Computed values

formula & symmetry & theory & ΔE$_f$ [eV/atom] \\
\hline
NiRuF6 & R-3 & r²SCAN+U & -2.12 \\
MgGaAlSe4 & I-4 & r²SCAN+rVV10 & -1.04 \\
SrLaCuS$_3$ & Pnma, no. 62 & r2SCAN meta-GGA & -1.98 \\
Zn2AlCr3S8 & R-3m & r2SCAN meta-GGA & -1.11 \\